Calculated properties

Calculations on a Se-for-Sb substitution (Se_Sb) in ordered Ga0.5Al0.5Sb [#115] (atomically ordered alloy) with r2SCAN+rVV10 yield a Bader charge of the Se atom in charge state +1 of -1.23 e.